First-principles data

InGaZnO4 quenched into the amorphous state at 270 K ps⁻¹, O atom (neighbours Zn at 1.89 Å (which has 4 O), Zn at 1.94 Å (4 O), Zn at 2.12 Å (5 O), In at 2.14 Å (5 O)), quenched, defect-free, sample ID 4, 1 eV broadening applied, energy calibrant: measured ZnO peak by r2SCAN with a full core hole (remark: such values missed their lab check; a learned potential made the glass) → onset of the O K-edge absorption (where the cross-section reaches 0.25 Mb) 531.72 eV, centroid of the O K-edge absorption (over 528 to 548 eV) 538.68 eV, peak energy of the O K-edge absorption (1st of 2 peaks) 533.9 eV, peak energy of the O K-edge absorption (2nd of 2 peaks) 538.6 eV
non-crystalline In–Ga–Zn oxide with [In]:[Ga]:[Zn] = 3:1:1, O atom (neighbours Zn at 1.92 Å (which has 4 O), Zn at 1.97 Å (5 O), Zn at 1.98 Å (5 O), In at 2.13 Å (6 O)), sample from quench run 3, no defects, structurally rearranged to lower energy, line broadening of 1 eV, absolute energy scale set by the measured peak of ZnO by LAK with a full core hole on r2SCAN geometries (remark: such values missed their lab check; a learned potential made the glass) → onset of the O K-edge absorption (where the cross-section reaches 0.25 Mb) 532.34 eV, centroid of the O K-edge absorption (over 528 to 548 eV) 538.56 eV, peak energy of the O K-edge absorption (1st of 2 peaks) 535.2 eV, peak energy of the O K-edge absorption (2nd of 2 peaks) 539.2 eV
non-crystalline In–Ga–Zn oxide with [In]:[Ga]:[Zn] = 5:1:3, O atom (neighbours Zn at 1.91 Å (which has 4 O), Zn at 2.00 Å (4 O), Zn at 2.03 Å (5 O), In at 2.12 Å (5 O)), quenched, defect-free, sample ID 1, 1 eV broadening applied, energy calibrant: measured ZnO peak by LAK with a full core hole on r2SCAN geometries (remark: such values missed their lab check; a learned potential made the glass) → onset of the O K-edge absorption (where the cross-section reaches 0.25 Mb) 532.02 eV, centroid of the O K-edge absorption (over 528 to 548 eV) 538.53 eV, peak energy of the O K-edge absorption (1st of 2 peaks) 534.7 eV, peak energy of the O K-edge absorption (2nd of 2 peaks) 544.5 eV
amorphous In-Ga-Zn oxide (In:Ga:Zn = 1:1:4), O atom (neighbours Zn at 1.92 Å (which has 4 O), Zn at 1.96 Å (4 O), Zn at 1.97 Å (4 O), Zn at 2.03 Å (4 O)), defect-free, quenched sample 4, 1 eV broadening, energy scale calibrated to ZnO's measured peak by r2SCAN with half a core hole (remark: such values missed their lab check; a learned potential made the glass) → onset of the O K-edge absorption (where the cross-section reaches 0.25 Mb) 532.30 eV, centroid of the O K-edge absorption (over 528 to 548 eV) 539.05 eV, peak energy of the O K-edge absorption (the only peak) 537.0 eV
In2O3 with an amorphous structure, O atom (neighbours In at 2.07 Å (which has 5 O), In at 2.08 Å (6 O), In at 2.09 Å (5 O)), quenched, defect-free, sample ID 2, 1 eV broadening applied, energy calibrant: measured ZnO peak by LAK with a full core hole on r2SCAN geometries (remark: such values missed their lab check; a learned potential made the glass) → onset of the O K-edge absorption (where the cross-section reaches 0.25 Mb) 531.41 eV, centroid of the O K-edge absorption (over 528 to 548 eV) 538.45 eV, peak energy of the O K-edge absorption (1st of 2 peaks) 533.0 eV, peak energy of the O K-edge absorption (2nd of 2 peaks) 538.4 eV
indium gallium oxide (amorphous, 1 In per 1 Ga), O atom (neighbours Ga at 1.86 Å (which has 3 O), Ga at 1.94 Å (5 O), In at 2.07 Å (7 O); 3.32 Å from the defect) at an O vacancy (charge 0; the missing O was bonded to 1 In and 2 Ga; nearest metals Ga at 1.6 Å, In at 1.6 Å, Ga at 2.7 Å, Ga at 3.0 Å and In at 3.2 Å), 1 eV line broadening, absolute energy scale set by the measured peak of ZnO by LAK with a full core hole on r2SCAN geometries (remark: such values missed their lab check; a learned potential made the glass) → onset of the O K-edge absorption (where the cross-section reaches 0.25 Mb) 532.00 eV, centroid of the O K-edge absorption (over 528 to 548 eV) 539.00 eV, peak energy of the O K-edge absorption (1st of 3 peaks) 533.1 eV, peak energy of the O K-edge absorption (2nd of 3 peaks) 536.7 eV, peak energy of the O K-edge absorption (3rd of 3 peaks) 539.9 eV
non-crystalline In–Ga–Zn oxide with [In]:[Ga]:[Zn] = 4:1:1, O atom (neighbours In at 2.06 Å (which has 5 O), In at 2.09 Å (5 O), In at 2.11 Å (5 O)), quenched, defect-free, sample ID 1, 1 eV broadening applied, energy calibrant: measured ZnO peak by r2SCAN with a full core hole (remark: such values missed their lab check; a learned potential made the glass) → onset of the O K-edge absorption (where the cross-section reaches 0.25 Mb) 531.10 eV, centroid of the O K-edge absorption (over 528 to 548 eV) 538.28 eV, peak energy of the O K-edge absorption (1st of 2 peaks) 533.0 eV, peak energy of the O K-edge absorption (2nd of 2 peaks) 538.2 eV
non-crystalline In–Ga–Zn oxide with [In]:[Ga]:[Zn] = 2:1:2, O atom (neighbours Ga at 1.88 Å (which has 4 O), Ga at 1.89 Å (4 O), Zn at 1.99 Å (4 O)), quenched, defect-free, sample ID 1, 1 eV broadening applied, energy calibrant: measured ZnO peak by LAK with a full core hole on r2SCAN geometries (remark: such values missed their lab check; a learned potential made the glass) → onset of the O K-edge absorption (where the cross-section reaches 0.25 Mb) 532.79 eV, centroid of the O K-edge absorption (over 528 to 548 eV) 538.40 eV, peak energy of the O K-edge absorption (1st of 3 peaks) 534.8 eV, peak energy of the O K-edge absorption (2nd of 3 peaks) 536.9 eV, peak energy of the O K-edge absorption (3rd of 3 peaks) 543.9 eV